{"compound": "Fe1 Mg3 O8 Si2", "space_group": "Pmc21", "method": "r²SCAN+U and HSE06", "max. longitudinal piezo coefficient e [C m⁻²]": 0.13, "maximum d33 over all directions [pC/N]": 1.1, "maximum shear piezoelectric charge constant [pC/N]": 2.7, "hydrostatic piezoelectric strain coefficient (magnitude) [pC/N]": 0.3, "highest longitudinal piezoelectric coefficient g [mV m/N]": 17.0, "maximum thickness-mode electromechanical coupling coefficient k_t² [%]": 0.1}
{"compound": "Cl1 Mg2 O4 P1", "space_group": "Pna21", "method": "r2SCAN meta-GGA", "max. longitudinal piezo coefficient e [C m⁻²]": 0.60, "maximum d33 over all directions [pC/N]": 5.8, "maximum shear piezoelectric charge constant [pC/N]": 12.3, "hydrostatic piezoelectric strain coefficient (magnitude) [pC/N]": 4.1, "highest longitudinal piezoelectric coefficient g [mV m/N]": 77.6, "maximum thickness-mode electromechanical coupling coefficient k_t² [%]": 3.7}
{"compound": "K2 O3 Sn2", "space_group": "I213", "method": "r2SCAN meta-GGA", "max. longitudinal piezo coefficient e [C m⁻²]": 0.05, "maximum d33 over all directions [pC/N]": 1.1, "maximum shear piezoelectric charge constant [pC/N]": 2.0, "hydrostatic piezoelectric strain coefficient (magnitude) [pC/N]": 0.0, "highest longitudinal piezoelectric coefficient g [mV m/N]": 14.4, "maximum thickness-mode electromechanical coupling coefficient k_t² [%]": 0.1}
{"compound": "Cu2 Ge1 Mn1 S4", "space_group": "I-42m", "method": "r²SCAN and HSE06", "max. longitudinal piezo coefficient e [C m⁻²]": 0.15, "maximum d33 over all directions [pC/N]": 1.8, "maximum shear piezoelectric charge constant [pC/N]": 3.3, "hydrostatic piezoelectric strain coefficient (magnitude) [pC/N]": 0.0, "highest longitudinal piezoelectric coefficient g [mV m/N]": 22.8, "maximum thickness-mode electromechanical coupling coefficient k_t² [%]": 0.2}
{"compound": "melilite-type Sm2Be2GeO7", "method": "r2SCAN meta-GGA", "max. longitudinal piezo coefficient e [C m⁻²]": 0.25, "maximum d33 over all directions [pC/N]": 1.5, "maximum shear piezoelectric charge constant [pC/N]": 2.7, "hydrostatic piezoelectric strain coefficient (magnitude) [pC/N]": 0.0, "highest longitudinal piezoelectric coefficient g [mV m/N]": 14.7, "maximum thickness-mode electromechanical coupling coefficient k_t² [%]": 0.2}
{"compound": "Bi(HSeO3)(SeO3)", "space_group": "Cmc21", "method": "r²SCAN+rVV10 and r²SCAN", "max. longitudinal piezo coefficient e [C m⁻²]": 0.32}
{"compound": "S1 Zn1", "space_group": "P3m1", "method": "r2SCAN meta-GGA", "max. longitudinal piezo coefficient e [C m⁻²]": 0.16, "maximum d33 over all directions [pC/N]": 1.6, "maximum shear piezoelectric charge constant [pC/N]": 2.7, "hydrostatic piezoelectric strain coefficient (magnitude) [pC/N]": 0.1, "highest longitudinal piezoelectric coefficient g [mV m/N]": 21.2, "maximum thickness-mode electromechanical coupling coefficient k_t² [%]": 0.2}
{"compound": "As1 Ba1 O3", "space_group": "P1", "method": "r2SCAN meta-GGA", "max. longitudinal piezo coefficient e [C m⁻²]": 0.94, "maximum thickness-mode electromechanical coupling coefficient k_t² [%]": 14.8, "largest thickness-shear coupling k² [%]": 12.1, "highest transverse thin-film piezoelectric coefficient e31,f [C m⁻²]": 0.78}
{"compound": "Ag1 In2 P1 Se2", "space_group": "I-4m2", "method": "r²SCAN+rVV10 and r²SCAN", "max. longitudinal piezo coefficient e [C m⁻²]": 0.23, "maximum d33 over all directions [pC/N]": 5.5, "maximum shear piezoelectric charge constant [pC/N]": 11.2, "hydrostatic piezoelectric strain coefficient (magnitude) [pC/N]": 0.0, "highest longitudinal piezoelectric coefficient g [mV m/N]": 51.0, "maximum thickness-mode electromechanical coupling coefficient k_t² [%]": 0.6}
{"compound": "Cu3VSe4", "space_group": "P-43m", "method": "r2SCAN meta-GGA", "max. longitudinal piezo coefficient e [C m⁻²]": 0.15, "maximum d33 over all directions [pC/N]": 3.7, "maximum shear piezoelectric charge constant [pC/N]": 6.5, "hydrostatic piezoelectric strain coefficient (magnitude) [pC/N]": 0.0, "highest longitudinal piezoelectric coefficient g [mV m/N]": 51.0, "maximum thickness-mode electromechanical coupling coefficient k_t² [%]": 0.5}
{"compound": "Co1 Mo1 O6 Te1", "space_group": "P21212", "method": "r²SCAN+U+rVV10 and HSE06", "max. longitudinal piezo coefficient e [C m⁻²]": 0.09, "maximum d33 over all directions [pC/N]": 1.5, "maximum shear piezoelectric charge constant [pC/N]": 5.0, "hydrostatic piezoelectric strain coefficient (magnitude) [pC/N]": 0.0, "highest longitudinal piezoelectric coefficient g [mV m/N]": 12.5, "maximum thickness-mode electromechanical coupling coefficient k_t² [%]": 0.1}
{"compound": "Ba1 O4 Si1 Sr1", "space_group": "P212121", "method": "r2SCAN meta-GGA", "max. longitudinal piezo coefficient e [C m⁻²]": 0.08, "maximum d33 over all directions [pC/N]": 0.9, "maximum shear piezoelectric charge constant [pC/N]": 2.8, "hydrostatic piezoelectric strain coefficient (magnitude) [pC/N]": 0.0, "highest longitudinal piezoelectric coefficient g [mV m/N]": 7.4, "maximum thickness-mode electromechanical coupling coefficient k_t² [%]": 0.0}
{"compound": "C2H6KN4O4P", "space_group": "Fdd2", "method": "r²SCAN+rVV10 and r²SCAN", "max. longitudinal piezo coefficient e [C m⁻²]": 0.11, "maximum d33 over all directions [pC/N]": 4.4, "maximum shear piezoelectric charge constant [pC/N]": 6.5, "hydrostatic piezoelectric strain coefficient (magnitude) [pC/N]": 2.0, "highest longitudinal piezoelectric coefficient g [mV m/N]": 104, "maximum thickness-mode electromechanical coupling coefficient k_t² [%]": 0.6}
{"compound": "Ga4GeS7", "space_group": "Pc", "method": "r2SCAN meta-GGA", "max. longitudinal piezo coefficient e [C m⁻²]": 0.27, "maximum d33 over all directions [pC/N]": 5.8, "maximum shear piezoelectric charge constant [pC/N]": 7.1, "hydrostatic piezoelectric strain coefficient (magnitude) [pC/N]": 4.5, "highest longitudinal piezoelectric coefficient g [mV m/N]": 47.6, "maximum thickness-mode electromechanical coupling coefficient k_t² [%]": 1.0}
{"compound": "Cu3TaSe2S2", "space_group": "Cmm2", "method": "r2SCAN meta-GGA", "max. longitudinal piezo coefficient e [C m⁻²]": 0.15, "maximum d33 over all directions [pC/N]": 3.5, "maximum shear piezoelectric charge constant [pC/N]": 6.4, "hydrostatic piezoelectric strain coefficient (magnitude) [pC/N]": 0.7, "highest longitudinal piezoelectric coefficient g [mV m/N]": 60.4, "maximum thickness-mode electromechanical coupling coefficient k_t² [%]": 0.6}
{"compound": "MgIn2GeO6", "space_group": "R3", "method": "r2SCAN meta-GGA", "max. longitudinal piezo coefficient e [C m⁻²]": 1.72, "maximum d33 over all directions [pC/N]": 7.3, "maximum shear piezoelectric charge constant [pC/N]": 6.1, "hydrostatic piezoelectric strain coefficient (magnitude) [pC/N]": 7.3, "highest longitudinal piezoelectric coefficient g [mV m/N]": 53.3, "maximum thickness-mode electromechanical coupling coefficient k_t² [%]": 9.2}